Relaxed structures from a DFT study of Sb substituting for Si at the coincidence interface of tetragonal MoSi2(110) with N-terminated wurtzite AlN(000-1)

They can include metastable forms and reference structures, such as a clean host or a free molecule. Learned potentials proposed many of the starting structures, and made any amorphous part.

A periodic cell (Al36Mo27N36SbSi53), relaxed in r2SCAN with the first 30 atoms held:
153
Lattice="9.0347 0 0 4.4959 7.8367 0 1.1527 0.6486 26.192" pbc="T T T"
N 10.333 1.207 21.511
N 4.281 1.218 21.628
N 7.326 1.229 21.636
N 5.795 3.817 21.647
N 8.833 3.816 21.558
N 11.825 3.796 21.621
N 13.349 6.432 21.631
N 7.306 6.453 21.562
N 10.301 6.428 21.676
Al 10.304 2.911 22.219
Al 7.253 8.177 22.232
Al 4.296 2.95 22.343
Al 7.338 2.995 22.297
Al 8.756 5.531 22.294
Al 5.85 5.563 22.297
Al 11.84 5.551 22.33
Al 10.307 8.196 22.339
Al 13.354 8.193 22.272
Si 12.154 7.495 24.739
Mo 9.971 0.997 24.803
Si 7.702 2.291 24.816
Si 9.954 3.616 24.793
Mo 7.682 4.904 24.838
Si 5.426 6.222 24.814
Si 9.951 6.218 24.806
Si 7.698 7.517 24.796
Si 3.211 2.314 24.908
Si 5.39 3.575 24.898
Mo 12.213 4.898 24.947
Mo 5.437 1.001 24.951
Si 7.651 4.91 0.839
Si 12.192 7.54 0.818
Si 0.882 0.99 0.874
Si 5.41 0.992 0.877
Mo 7.671 2.306 0.883
Si 5.421 3.619 0.877
Si 9.929 3.618 0.873
Si 3.138 4.916 0.872
Mo 5.404 6.225 0.882
Mo 9.925 6.227 0.911
Si 7.665 7.53 0.878
Mo 3.151 2.303 0.952
Mo 8.803 0.35 3.143
Si 2.033 1.659 3.146
Si 6.552 1.66 3.126
Si 4.276 2.959 3.149
Si 8.78 2.955 3.127
Mo 6.539 4.272 3.149
Si 4.292 5.588 3.122
Si 8.803 5.584 3.126
Si 6.521 6.875 3.133
Si 11.036 6.877 3.123
Mo 4.288 0.351 3.167
Mo 11.055 4.27 3.156
Si 0.886 0.999 5.39
Si 5.396 0.998 5.412
Mo 3.152 2.324 5.413
Mo 7.66 2.302 5.391
Si 5.426 3.63 5.399
Si 9.933 3.627 5.361
Si 3.149 4.929 5.357
Si 7.648 4.923 5.396
Mo 5.407 6.244 5.4
Mo 9.92 6.226 5.412
Si 12.18 7.546 5.389
Si 7.674 7.551 5.413
Si 2.045 1.657 7.647
Si 8.735 2.943 7.557
Mo 11.084 4.291 7.602
Si 4.302 5.6 7.606
Mo 4.285 0.363 7.68
Mo 8.803 0.364 7.669
Si 6.534 1.654 7.695
Si 4.302 2.944 7.667
Mo 6.542 4.278 7.654
Si 8.767 5.636 7.666
Si 6.523 6.896 7.686
Si 11.024 6.898 7.654
Si 3.32 4.821 9.731
Sb 9.867 3.743 9.818
Si 0.961 0.92 9.895
Mo 3.218 2.277 9.939
Mo 7.652 2.325 9.894
Mo 5.358 6.199 9.876
Si 12.12 7.55 9.893
Si 5.46 3.572 9.976
Si 7.521 4.995 10.02
Mo 9.859 6.338 9.956
Si 5.396 1.069 10.155
Si 7.678 7.505 10.161
Mo 11.838 5.724 11.949
Mo 8.809 0.313 12.075
Mo 10.299 2.727 12.066
Si 3.729 3.359 12.237
Si 2.334 0.419 12.255
Si 7.813 2.601 12.335
Si 9.405 5.16 12.299
Si 5.28 5.854 12.304
Si 10.759 8.003 12.251
N 4.275 2.954 13.941
N 7.3 2.927 14.012
N 5.807 5.539 13.976
N 8.84 5.523 13.988
N 7.311 8.142 13.992
N 10.284 8.156 13.995
N 10.335 2.905 14.203
N 11.821 5.55 14.163
N 13.321 8.146 14.229
Al 4.297 1.216 14.604
Al 5.786 3.797 14.61
Al 7.332 6.396 14.611
Al 1.295 1.176 14.741
Al 7.313 1.173 14.71
Al 2.775 3.824 14.726
Al 8.83 3.785 14.707
Al 4.271 6.412 14.742
Al 10.329 6.418 14.7
N 4.31 1.206 16.498
N 5.8 3.807 16.497
N 7.307 6.41 16.498
N 1.305 1.181 16.608
N 7.293 1.202 16.579
N 2.805 3.814 16.598
N 8.798 3.814 16.572
N 4.3 6.404 16.609
N 10.305 6.434 16.576
Al 4.305 2.936 17.202
Al 7.292 2.941 17.21
Al 10.326 2.938 17.195
Al 5.807 5.539 17.2
Al 8.807 5.556 17.207
Al 11.816 5.553 17.238
Al 7.315 8.153 17.178
Al 10.291 8.169 17.228
Al 13.31 8.155 17.208
N 7.315 8.161 19.046
N 4.307 2.939 19.081
N 7.297 2.945 19.084
N 10.325 2.95 19.061
N 5.803 5.543 19.079
N 8.814 5.561 19.076
N 11.813 5.558 19.121
N 10.301 8.167 19.11
N 13.302 8.161 19.082
Al 1.296 1.198 19.653
Al 4.3 1.205 19.747
Al 2.793 3.808 19.736
Al 8.818 3.815 19.698
Al 4.297 6.426 19.747
Al 7.307 6.43 19.705
Al 7.316 1.207 19.753
Al 5.799 3.812 19.755
Al 10.307 6.427 19.782

A periodic cell (Al36Mo27N36SbSi53), relaxed in r2SCAN with the first 30 atoms held:
153
Lattice="9.0347 0 0 4.4959 7.8367 0 1.1527 0.6486 26.192" pbc="T T T"
N 10.333 1.207 21.511
N 4.281 1.218 21.628
N 7.326 1.229 21.636
N 5.795 3.817 21.647
N 8.833 3.816 21.558
N 11.825 3.796 21.621
N 13.349 6.432 21.631
N 7.306 6.453 21.562
N 10.301 6.428 21.676
Al 10.304 2.911 22.219
Al 7.253 8.177 22.232
Al 4.296 2.95 22.343
Al 7.338 2.995 22.297
Al 8.756 5.531 22.294
Al 5.85 5.563 22.297
Al 11.84 5.551 22.33
Al 10.307 8.196 22.339
Al 13.354 8.193 22.272
Si 12.154 7.495 24.739
Mo 9.971 0.997 24.803
Si 7.702 2.291 24.816
Si 9.954 3.616 24.793
Mo 7.682 4.904 24.838
Si 5.426 6.222 24.814
Si 9.951 6.218 24.806
Si 7.698 7.517 24.796
Si 3.211 2.314 24.908
Si 5.39 3.575 24.898
Mo 12.213 4.898 24.947
Mo 5.437 1.001 24.951
Si 7.647 4.907 0.841
Si 12.187 7.537 0.819
Si 0.877 0.986 0.875
Si 5.406 0.989 0.88
Mo 3.146 2.3 0.95
Mo 7.667 2.303 0.881
Si 5.415 3.615 0.877
Si 9.925 3.614 0.874
Si 3.134 4.913 0.875
Mo 5.399 6.221 0.88
Mo 9.919 6.223 0.908
Si 7.66 7.527 0.878
Mo 8.794 0.344 3.139
Si 2.023 1.652 3.145
Si 6.546 1.655 3.132
Si 8.773 2.949 3.127
Mo 6.53 4.264 3.144
Si 4.279 5.58 3.125
Si 8.793 5.577 3.125
Si 6.511 6.868 3.135
Si 11.027 6.87 3.124
Mo 4.279 0.344 3.163
Si 4.267 2.952 3.15
Mo 11.045 4.263 3.154
Si 0.873 0.99 5.39
Si 5.386 0.987 5.405
Mo 3.138 2.313 5.405
Mo 7.653 2.297 5.397
Si 5.408 3.618 5.401
Si 9.917 3.614 5.369
Si 3.125 4.914 5.37
Si 7.636 4.911 5.387
Mo 5.387 6.23 5.392
Mo 9.906 6.213 5.402
Si 7.659 7.538 5.416
Si 12.166 7.534 5.391
Si 2.022 1.649 7.643
Si 8.758 2.954 7.625
Mo 6.517 4.264 7.634
Mo 11.039 4.253 7.628
Si 4.276 5.577 7.613
Mo 4.245 0.34 7.654
Mo 8.784 0.349 7.654
Si 6.541 1.656 7.666
Si 4.278 2.922 7.669
Si 8.753 5.585 7.655
Si 6.499 6.881 7.67
Si 11.001 6.891 7.653
Si 3.163 4.828 9.729
Si 9.827 3.729 9.751
Mo 9.852 6.198 9.849
Si 0.907 1.009 9.874
Mo 3.127 2.316 9.938
Mo 7.711 2.371 9.886
Si 5.445 3.695 9.907
Mo 5.342 6.195 9.862
Si 12.155 7.493 9.877
Si 7.617 4.934 10.012
Si 7.607 7.419 10.052
Sb 5.379 1.062 10.444
Mo 10.304 2.804 11.944
Mo 11.844 5.731 11.962
Mo 8.836 0.341 12.059
Si 2.333 0.48 12.187
Si 3.743 3.408 12.222
Si 7.86 2.627 12.336
Si 9.414 5.177 12.25
Si 5.288 5.871 12.289
Si 10.9 7.932 12.494
N 4.3 2.967 13.916
N 7.351 8.176 13.931
N 7.333 2.947 14.013
N 8.864 5.548 13.969
N 5.83 5.56 13.959
N 10.353 8.168 14.138
N 10.358 2.936 14.157
N 11.847 5.562 14.18
N 13.368 8.169 14.231
Al 4.325 1.236 14.607
Al 5.813 3.817 14.596
Al 7.356 6.427 14.578
Al 1.338 1.212 14.709
Al 2.796 3.832 14.716
Al 8.863 3.814 14.691
Al 4.301 6.433 14.74
Al 10.349 6.4 14.743
Al 7.384 1.215 14.766
N 4.33 1.221 16.501
N 5.82 3.819 16.489
N 7.328 6.429 16.478
N 1.333 1.2 16.589
N 7.329 1.223 16.616
N 2.826 3.824 16.591
N 8.821 3.83 16.563
N 4.32 6.419 16.61
N 10.325 6.438 16.605
Al 4.325 2.949 17.2
Al 7.315 2.965 17.216
Al 10.346 2.951 17.189
Al 5.829 5.553 17.189
Al 8.819 5.568 17.209
Al 11.841 5.56 17.243
Al 7.335 8.167 17.173
Al 10.314 8.182 17.23
Al 13.345 8.169 17.214
N 7.327 8.168 19.043
N 4.319 2.947 19.081
N 7.309 2.956 19.089
N 10.336 2.957 19.058
N 5.816 5.551 19.073
N 8.822 5.568 19.078
N 11.827 5.564 19.125
N 10.313 8.175 19.113
N 13.32 8.168 19.086
Al 1.31 1.206 19.654
Al 4.311 1.212 19.746
Al 2.804 3.813 19.736
Al 8.83 3.822 19.699
Al 4.31 6.432 19.746
Al 7.316 6.438 19.704
Al 7.329 1.214 19.75
Al 5.809 3.82 19.754
Al 10.317 6.433 19.779

A periodic cell (Al36Mo27N36SbSi53), relaxed in r2SCAN with the first 30 atoms held:
153
Lattice="9.0347 0 0 4.4959 7.8367 0 1.1527 0.6486 26.192" pbc="T T T"
N 10.333 1.207 21.511
N 4.281 1.218 21.628
N 7.326 1.229 21.636
N 5.795 3.817 21.647
N 8.833 3.816 21.558
N 11.825 3.796 21.621
N 13.349 6.432 21.631
N 7.306 6.453 21.562
N 10.301 6.428 21.676
Al 10.304 2.911 22.219
Al 7.253 8.177 22.232
Al 4.296 2.95 22.343
Al 7.338 2.995 22.297
Al 8.756 5.531 22.294
Al 5.85 5.563 22.297
Al 11.84 5.551 22.33
Al 10.307 8.196 22.339
Al 13.354 8.193 22.272
Si 12.154 7.495 24.739
Mo 9.971 0.997 24.803
Si 7.702 2.291 24.816
Si 9.954 3.616 24.793
Mo 7.682 4.904 24.838
Si 5.426 6.222 24.814
Si 9.951 6.218 24.806
Si 7.698 7.517 24.796
Si 3.211 2.314 24.908
Si 5.39 3.575 24.898
Mo 12.213 4.898 24.947
Mo 5.437 1.001 24.951
Si 7.657 4.902 0.839
Si 12.198 7.533 0.819
Si 0.888 0.982 0.875
Si 5.417 0.985 0.878
Mo 7.678 2.298 0.882
Si 5.427 3.61 0.878
Si 9.936 3.61 0.875
Si 3.144 4.908 0.873
Mo 5.41 6.216 0.881
Mo 9.931 6.22 0.909
Si 7.671 7.522 0.879
Mo 3.157 2.296 0.95
Mo 8.816 0.333 3.14
Si 2.044 1.643 3.146
Si 6.567 1.645 3.132
Si 4.288 2.942 3.149
Si 8.794 2.94 3.129
Mo 6.551 4.256 3.145
Si 4.301 5.571 3.123
Si 8.815 5.567 3.126
Si 6.532 6.858 3.135
Si 11.048 6.861 3.123
Mo 4.301 0.337 3.165
Mo 11.066 4.253 3.155
Si 0.906 0.978 5.393
Si 5.419 0.975 5.416
Mo 3.17 2.3 5.41
Mo 7.688 2.284 5.395
Si 5.442 3.603 5.39
Si 9.95 3.602 5.37
Si 3.158 4.901 5.368
Si 7.669 4.897 5.397
Mo 5.422 6.217 5.396
Mo 9.939 6.201 5.402
Si 7.693 7.527 5.407
Si 12.2 7.522 5.389
Si 8.798 2.932 7.614
Mo 6.561 4.248 7.635
Mo 11.075 4.252 7.631
Si 4.316 5.556 7.621
Si 11.053 6.862 7.643
Mo 4.329 0.334 7.659
Mo 8.828 0.329 7.656
Si 2.073 1.624 7.657
Si 6.575 1.631 7.679
Si 4.326 2.922 7.661
Si 8.801 5.586 7.662
Si 6.532 6.856 7.654
Si 9.904 3.687 9.729
Si 3.241 4.792 9.748
Si 0.913 1.021 9.883
Mo 3.218 2.314 9.874
Mo 7.734 2.32 9.875
Si 7.633 4.811 9.9
Mo 5.365 6.144 9.869
Mo 9.957 6.183 9.922
Si 12.163 7.508 9.875
Si 5.459 3.584 10.013
Si 5.479 1.102 10.113
Sb 7.707 7.435 10.375
Mo 11.829 5.731 11.948
Mo 10.299 2.799 11.957
Mo 8.794 0.333 12.06
Si 3.734 3.376 12.217
Si 10.759 8.041 12.228
Si 7.829 2.624 12.318
Si 9.405 5.135 12.259
Si 5.25 5.861 12.302
Si 2.208 0.565 12.437
N 4.253 2.977 13.937
N 8.812 5.555 13.948
N 5.758 0.349 13.975
N 7.285 2.958 13.989
N 5.784 5.567 13.978
N 2.757 0.355 14.088
N 10.308 2.944 14.178
N 11.802 5.577 14.158
N 13.294 8.182 14.233
Al 4.279 1.249 14.62
Al 5.768 3.821 14.599
Al 7.307 6.416 14.617
Al 7.282 1.203 14.698
Al 2.75 3.849 14.713
Al 8.811 3.822 14.691
Al 4.249 6.444 14.738
Al 10.304 6.443 14.677
Al 1.233 1.241 14.798
N 4.295 1.228 16.507
N 5.784 3.826 16.49
N 7.291 6.428 16.502
N 1.278 1.213 16.643
N 7.273 1.224 16.573
N 2.788 3.833 16.592
N 8.781 3.838 16.563
N 4.284 6.427 16.608
N 10.286 6.455 16.562
Al 4.289 2.958 17.201
Al 7.277 2.962 17.205
Al 10.309 2.971 17.206
Al 5.79 5.556 17.197
Al 8.792 5.576 17.205
Al 11.799 5.573 17.229
Al 7.298 8.172 17.18
Al 10.275 8.187 17.227
Al 13.284 8.174 17.217
N 7.306 8.172 19.047
N 4.298 2.952 19.081
N 7.289 2.956 19.082
N 10.315 2.966 19.068
N 5.793 5.554 19.078
N 8.806 5.572 19.075
N 11.803 5.57 19.115
N 10.292 8.177 19.109
N 13.29 8.172 19.088
Al 1.286 1.21 19.652
Al 4.291 1.216 19.746
Al 2.786 3.821 19.736
Al 8.808 3.827 19.7
Al 4.287 6.435 19.746
Al 7.298 6.44 19.704
Al 7.306 1.218 19.754
Al 5.791 3.822 19.754
Al 10.299 6.437 19.781

A slab (Al36Mo27N36SbSi53, net moment 6.1 μB), relaxed in r2SCAN with the first 30 atoms held:
153
Lattice="9.0347 0 0 4.4959 7.8367 0 0 0 37.78" pbc="T T F"
N 1.298 1.207 13.974
N 8.833 3.816 14.021
N 7.306 6.453 14.024
N 4.281 1.218 14.091
N 7.326 1.229 14.098
N 2.79 3.796 14.084
N 5.795 3.817 14.109
N 4.314 6.432 14.093
N 10.301 6.428 14.138
Al 2.757 0.34 14.695
Al 8.858 0.356 14.735
Al 10.304 2.911 14.682
Al 5.811 0.359 14.801
Al 4.296 2.95 14.805
Al 7.338 2.995 14.759
Al 8.756 5.531 14.757
Al 5.85 5.563 14.759
Al 11.84 5.551 14.793
Si 12.154 7.495 17.202
Mo 0.936 0.997 17.265
Si 7.702 2.291 17.278
Si 9.954 3.616 17.256
Mo 7.682 4.904 17.3
Si 5.426 6.222 17.276
Si 9.951 6.218 17.268
Si 7.698 7.517 17.259
Mo 5.437 1.001 17.413
Si 3.211 2.314 17.371
Si 5.39 3.575 17.36
Mo 3.178 4.898 17.41
N 5.815 0.337 6.5
N 10.325 2.952 6.506
N 5.798 5.564 6.502
N 4.301 2.95 6.748
N 7.311 2.95 6.75
N 11.822 5.565 6.749
N 2.804 0.339 6.754
N 8.824 0.337 6.755
N 8.813 5.565 6.752
Al 4.383 1.169 7.102
Al 7.246 1.169 7.107
Al 1.295 1.292 7.096
Al 2.726 3.784 7.1
Al 8.888 3.782 7.097
Al 5.806 3.906 7.101
Al 4.364 6.392 7.105
Al 7.234 6.392 7.099
Al 10.318 6.519 7.108
N 1.294 1.206 9.038
N 4.314 1.214 9.042
N 7.317 1.212 9.047
N 2.803 3.83 9.041
N 5.807 3.821 9.04
N 8.812 3.826 9.039
N 4.29 6.432 9.046
N 7.308 6.433 9.039
N 10.322 6.437 9.047
Al 2.809 0.339 9.621
Al 8.819 0.335 9.634
Al 4.304 2.952 9.643
Al 7.31 2.951 9.641
Al 10.327 2.956 9.615
Al 5.799 5.561 9.637
Al 8.817 5.567 9.637
Al 5.815 0.338 9.658
Al 11.822 5.565 9.658
N 2.812 0.34 11.526
N 8.813 0.332 11.546
N 10.33 2.957 11.522
N 8.819 5.568 11.546
N 5.814 0.336 11.581
N 4.303 2.951 11.559
N 7.306 2.951 11.557
N 5.797 5.557 11.554
N 11.819 5.565 11.581
Al 1.296 1.209 12.087
Al 8.822 3.825 12.129
Al 7.309 6.438 12.132
Al 4.303 1.213 12.171
Al 7.32 1.215 12.183
Al 2.796 3.818 12.166
Al 5.803 3.821 12.177
Al 4.298 6.434 12.18
Al 10.311 6.432 12.21
Si 4.324 0.341 19.538
Si 8.852 0.349 19.479
Si 2.035 1.633 19.533
Si 6.562 1.638 19.539
Mo 8.826 2.95 19.544
Si 6.575 4.263 19.535
Si 11.087 4.261 19.535
Si 4.292 5.558 19.535
Si 8.803 5.553 19.5
Mo 6.557 6.869 19.544
Mo 4.304 2.948 19.615
Mo 11.078 6.871 19.569
Mo 0.924 0.99 21.812
Mo 5.444 0.991 21.833
Si 3.187 2.299 21.815
Si 7.711 2.302 21.802
Si 5.429 3.598 21.818
Si 9.937 3.595 21.798
Mo 3.173 4.909 21.826
Mo 7.694 4.91 21.816
Si 5.444 6.226 21.796
Si 9.958 6.223 21.794
Si 7.675 7.514 21.799
Si 12.19 7.516 21.79
Si 4.291 5.557 24.047
Si 4.329 0.345 24.078
Si 8.843 0.347 24.057
Si 2.043 1.638 24.071
Si 6.556 1.634 24.08
Mo 8.826 2.94 24.083
Mo 4.307 2.955 24.085
Si 6.581 4.262 24.07
Si 11.084 4.257 24.053
Si 8.806 5.554 24.065
Mo 6.558 6.878 24.076
Mo 11.073 6.862 24.078
Mo 5.446 0.987 26.349
Si 3.205 2.291 26.346
Si 5.439 3.592 26.343
Mo 3.161 4.908 26.32
Mo 7.698 4.911 26.32
Si 5.469 6.233 26.284
Si 9.935 6.222 26.331
Si 12.188 7.52 26.321
Mo 0.938 0.991 26.354
Si 7.711 2.299 26.362
Si 9.932 3.596 26.353
Si 7.69 7.511 26.382
Si 4.362 5.558 28.344
Si 11.068 4.335 28.534
Si 8.786 0.39 28.576
Si 2.075 1.554 28.59
Si 6.531 1.668 28.644
Mo 4.351 2.955 28.565
Mo 8.843 2.99 28.603
Si 6.616 4.231 28.598
Mo 6.528 6.835 28.604
Mo 11.074 6.88 28.574
Si 4.366 0.288 28.725
Si 8.757 5.55 28.686
Mo 2.384 3.063 30.581
Mo 0.737 0.898 30.743
Mo 4.263 5.515 30.673
Si 3.319 0.625 30.849
Si 10.738 5.493 30.767
Si 12.027 7.725 30.758
Si 9.045 3.643 31.031
Si 6.449 6.548 31.173
Sb 5.07 2.965 31.369

A slab (Al36Mo27N36SbSi53, net moment 6.1 μB), relaxed in r2SCAN with the first 30 atoms held:
153
Lattice="9.0347 0 0 4.4959 7.8367 0 0 0 37.78" pbc="T T F"
N 1.298 1.207 13.974
N 8.833 3.816 14.021
N 7.306 6.453 14.024
N 4.281 1.218 14.091
N 7.326 1.229 14.098
N 2.79 3.796 14.084
N 5.795 3.817 14.109
N 4.314 6.432 14.093
N 10.301 6.428 14.138
Al 2.757 0.34 14.695
Al 8.858 0.356 14.735
Al 10.304 2.911 14.682
Al 5.811 0.359 14.801
Al 4.296 2.95 14.805
Al 7.338 2.995 14.759
Al 8.756 5.531 14.757
Al 5.85 5.563 14.759
Al 11.84 5.551 14.793
Si 12.154 7.495 17.202
Mo 0.936 0.997 17.265
Si 7.702 2.291 17.278
Si 9.954 3.616 17.256
Mo 7.682 4.904 17.3
Si 5.426 6.222 17.276
Si 9.951 6.218 17.268
Si 7.698 7.517 17.259
Mo 5.437 1.001 17.413
Si 3.211 2.314 17.371
Si 5.39 3.575 17.36
Mo 3.178 4.898 17.41
N 5.815 0.337 6.5
N 10.325 2.952 6.505
N 5.798 5.564 6.502
N 4.301 2.95 6.748
N 7.311 2.95 6.75
N 11.822 5.565 6.749
N 2.804 0.339 6.754
N 8.824 0.337 6.755
N 8.813 5.565 6.752
Al 4.383 1.169 7.102
Al 7.246 1.169 7.107
Al 1.295 1.293 7.095
Al 2.726 3.784 7.099
Al 8.888 3.782 7.097
Al 5.806 3.906 7.101
Al 4.364 6.392 7.105
Al 7.233 6.392 7.099
Al 10.318 6.52 7.108
N 1.294 1.206 9.038
N 4.314 1.214 9.042
N 7.317 1.212 9.046
N 2.803 3.83 9.04
N 5.807 3.821 9.04
N 8.812 3.826 9.038
N 4.29 6.432 9.046
N 7.308 6.433 9.039
N 10.322 6.437 9.047
Al 2.809 0.339 9.621
Al 8.82 0.335 9.634
Al 4.304 2.952 9.643
Al 7.31 2.951 9.641
Al 10.327 2.956 9.615
Al 5.799 5.561 9.637
Al 8.817 5.567 9.637
Al 5.815 0.338 9.658
Al 11.822 5.565 9.658
N 2.812 0.34 11.526
N 8.813 0.332 11.546
N 10.33 2.957 11.522
N 8.819 5.568 11.546
N 5.814 0.336 11.581
N 4.303 2.951 11.559
N 7.306 2.951 11.557
N 5.797 5.557 11.553
N 11.819 5.565 11.581
Al 1.296 1.209 12.087
Al 8.822 3.825 12.129
Al 7.309 6.438 12.132
Al 4.303 1.213 12.171
Al 7.32 1.215 12.182
Al 2.796 3.818 12.166
Al 5.803 3.821 12.177
Al 4.298 6.434 12.18
Al 10.311 6.432 12.21
Si 4.323 0.34 19.539
Si 8.851 0.348 19.479
Si 2.035 1.633 19.532
Si 6.562 1.638 19.539
Mo 8.826 2.95 19.544
Si 6.575 4.263 19.535
Si 11.087 4.262 19.536
Si 4.292 5.558 19.536
Si 8.803 5.553 19.501
Mo 6.556 6.869 19.544
Mo 4.304 2.948 19.614
Mo 11.077 6.871 19.569
Mo 0.922 0.989 21.811
Mo 5.442 0.991 21.831
Si 3.186 2.3 21.81
Si 7.71 2.302 21.797
Si 5.431 3.6 21.815
Si 9.939 3.598 21.798
Mo 3.175 4.911 21.828
Mo 7.696 4.911 21.817
Si 5.443 6.226 21.8
Si 9.958 6.223 21.796
Si 7.673 7.512 21.805
Si 12.188 7.515 21.794
Si 4.327 0.342 24.081
Si 8.839 0.338 24.063
Si 2.039 1.631 24.055
Si 6.557 1.633 24.073
Mo 8.828 2.944 24.076
Mo 4.309 2.953 24.075
Si 6.584 4.269 24.067
Si 11.089 4.264 24.057
Si 4.294 5.562 24.065
Si 8.809 5.561 24.075
Mo 6.557 6.873 24.082
Mo 11.072 6.867 24.084
Mo 0.919 0.971 26.341
Mo 5.443 0.985 26.349
Si 3.186 2.296 26.296
Si 7.697 2.297 26.329
Si 5.445 3.607 26.3
Si 9.939 3.589 26.312
Mo 3.179 4.913 26.331
Mo 7.694 4.918 26.335
Si 12.186 7.518 26.346
Si 5.453 6.214 26.357
Si 9.954 6.228 26.374
Si 7.675 7.51 26.39
Si 2.103 1.626 28.516
Mo 4.289 2.963 28.481
Mo 8.839 2.969 28.52
Si 11.01 4.295 28.509
Si 8.854 0.426 28.598
Si 6.514 1.722 28.632
Si 6.624 4.209 28.61
Si 4.326 5.448 28.558
Mo 11.089 6.865 28.605
Si 4.371 0.281 28.731
Si 8.799 5.578 28.678
Mo 6.533 6.838 28.652
Si 3.627 1.605 30.63
Mo 3.226 4.066 30.624
Mo 4.108 6.761 30.605
Mo 1.109 1.375 30.719
Si 7.635 1.368 30.682
Si 9.737 3.843 30.765
Si 5.806 4.865 30.792
Si 6.609 7.021 31.241
Sb 10.486 6.378 31.38

A slab (Al36Mo27N36SbSi53, net moment 6.1 μB), relaxed in r2SCAN with the first 30 atoms held:
153
Lattice="9.0347 0 0 4.4959 7.8367 0 0 0 37.78" pbc="T T F"
N 1.298 1.207 13.974
N 8.833 3.816 14.021
N 7.306 6.453 14.024
N 4.281 1.218 14.091
N 7.326 1.229 14.098
N 2.79 3.796 14.084
N 5.795 3.817 14.109
N 4.314 6.432 14.093
N 10.301 6.428 14.138
Al 2.757 0.34 14.695
Al 8.858 0.356 14.735
Al 10.304 2.911 14.682
Al 5.811 0.359 14.801
Al 4.296 2.95 14.805
Al 7.338 2.995 14.759
Al 8.756 5.531 14.757
Al 5.85 5.563 14.759
Al 11.84 5.551 14.793
Si 12.154 7.495 17.202
Mo 0.936 0.997 17.265
Si 7.702 2.291 17.278
Si 9.954 3.616 17.256
Mo 7.682 4.904 17.3
Si 5.426 6.222 17.276
Si 9.951 6.218 17.268
Si 7.698 7.517 17.259
Mo 5.437 1.001 17.413
Si 3.211 2.314 17.371
Si 5.39 3.575 17.36
Mo 3.178 4.898 17.41
N 5.815 0.337 6.5
N 10.325 2.952 6.505
N 5.798 5.563 6.503
N 4.301 2.95 6.748
N 7.311 2.95 6.75
N 11.822 5.565 6.749
N 2.804 0.339 6.754
N 8.823 0.337 6.755
N 8.813 5.565 6.752
Al 4.383 1.169 7.102
Al 7.246 1.169 7.107
Al 1.295 1.293 7.095
Al 2.726 3.784 7.099
Al 8.888 3.782 7.097
Al 5.806 3.905 7.101
Al 4.364 6.392 7.106
Al 7.233 6.392 7.099
Al 10.318 6.519 7.108
N 1.294 1.206 9.038
N 4.314 1.214 9.042
N 7.317 1.212 9.047
N 2.803 3.83 9.04
N 5.806 3.82 9.04
N 8.812 3.826 9.038
N 4.29 6.432 9.046
N 7.308 6.433 9.039
N 10.322 6.437 9.048
Al 2.809 0.339 9.621
Al 8.819 0.335 9.634
Al 4.303 2.952 9.643
Al 7.31 2.951 9.641
Al 10.327 2.956 9.615
Al 5.799 5.561 9.637
Al 8.817 5.566 9.637
Al 5.815 0.338 9.658
Al 11.822 5.565 9.658
N 2.812 0.34 11.526
N 8.813 0.332 11.546
N 10.33 2.957 11.522
N 8.819 5.568 11.546
N 5.814 0.336 11.581
N 4.303 2.951 11.559
N 7.306 2.951 11.557
N 5.797 5.557 11.553
N 11.819 5.565 11.582
Al 1.296 1.209 12.087
Al 8.822 3.824 12.129
Al 7.309 6.438 12.132
Al 4.303 1.213 12.172
Al 7.32 1.215 12.182
Al 2.795 3.818 12.166
Al 5.802 3.821 12.177
Al 4.298 6.434 12.18
Al 10.311 6.432 12.21
Si 4.324 0.341 19.537
Si 8.851 0.348 19.476
Si 2.034 1.633 19.529
Si 6.562 1.637 19.537
Mo 8.826 2.95 19.549
Si 6.576 4.264 19.533
Si 11.088 4.262 19.535
Si 4.291 5.558 19.534
Si 8.802 5.553 19.499
Mo 6.556 6.869 19.548
Mo 4.305 2.948 19.617
Mo 11.077 6.87 19.572
Mo 0.923 0.988 21.814
Mo 5.444 0.991 21.837
Si 3.189 2.302 21.809
Si 7.712 2.303 21.798
Si 5.433 3.601 21.811
Si 9.938 3.598 21.798
Mo 3.174 4.911 21.835
Mo 7.694 4.91 21.823
Si 5.442 6.224 21.798
Si 9.958 6.223 21.794
Si 7.672 7.511 21.8
Si 12.187 7.514 21.787
Si 8.836 0.336 24.042
Si 2.039 1.631 24.045
Si 4.328 0.341 24.07
Si 6.558 1.636 24.076
Mo 8.83 2.944 24.091
Mo 4.312 2.958 24.081
Si 6.585 4.266 24.072
Si 11.091 4.268 24.058
Si 4.293 5.559 24.073
Si 8.807 5.555 24.073
Mo 6.556 6.87 24.09
Mo 11.07 6.865 24.093
Mo 0.905 0.983 26.318
Si 3.207 2.314 26.25
Si 7.708 2.304 26.347
Si 5.44 3.6 26.34
Si 9.953 3.603 26.333
Si 12.193 7.515 26.329
Mo 5.433 1.002 26.357
Mo 3.189 4.907 26.363
Mo 7.702 4.893 26.354
Si 5.453 6.204 26.358
Si 9.952 6.216 26.357
Si 7.68 7.496 26.363
Si 2.106 1.607 28.294
Mo 11.044 6.917 28.521
Si 8.76 0.391 28.568
Si 6.553 1.636 28.632
Mo 4.274 2.918 28.585
Mo 8.905 2.958 28.64
Si 6.664 4.19 28.646
Si 11.073 4.323 28.645
Si 4.364 5.476 28.6
Si 8.83 5.58 28.631
Mo 6.587 6.797 28.616
Si 4.329 0.277 28.678
Mo 2.221 1.396 30.597
Mo 4.34 6.902 30.599
Si 8.695 1.541 30.791
Mo 3.609 4.035 30.753
Si 10.999 5.954 30.826
Si 10.111 3.643 30.885
Si 5.998 4.935 30.85
Sb 4.917 1.675 31.223
Si 6.896 6.941 31.223
